Calculated properties

r2SCAN+rVV10 predicts that the etch step *RuO3 + *O → RuO4(g) (the Ru is an adatom, and takes O from the terrace) on Ru(10-10) with 1.1×10¹⁴ O/cm² on its terrace (surface area of 0.92 nm² per cell) (remark: r2SCAN+rVV10's magnetism here may be an artefact; the saddle may be that of another motion) has a Ru-O distance at the transition state (a bond that the reaction forms) of 3.14 Å and a lower bound on the transition state's imaginary frequency of 176 cm-1.